Calculated properties

Task: estimate the TASK result for HP2-SiS2 in P21/c.
Answer: me* 0.80 m0

Task: estimate the DFT (PBEsol) result for Mg5PbSSe5 in R3.
Answer: me* 0.29 m0

Q: What does r²SCAN+D3(BJ)-ATM+SOC give for C5H3BrN2O2 in P1 (at 4 GPa)?
A: The me* is 1.71 m0.

Task: estimate the MN15-L result for Na2CdSiS4 in I-42m.
Answer: me* 0.29 m0

Q: What does DFT (PBEsol) give for ordered Hg0.25Zn0.75S in P3m1 ((0001) plane strained biaxially by +1%)?
A: The me* is 0.12 m0.

Task: estimate the hybrid DFT (HSE06) result for BeZn3Te3S in R3m.
Answer: me* 0.26 m0

Q: What does DFT (PBEsol) give for CsHI2 in I4/mcm (-1% strain applied along the [100] axis)?
A: The me* is 0.71 m0.

Q: What does r²SCAN+D3(BJ) give for α-oxygen (O) (at 4.5 GPa)?
A: The me* is 1.55 m0.

Q: What does SCAN give for wolframite-type WZnO4?
A: The me* is 1.37 m0.

Q: What does DFT (r2SCAN) give for AgLi2NaI4 in Ama2?
A: The me* is 0.31 m0.

Q: What does rVV10 give for CF4 phase II?
A: The me* is 0.67 m0.

Q: What does EV93 give for C6H12N2PdS4 in P-1 (at 1.5 GPa) (remark: doubtful)?
A: The me* is 1.67 m0.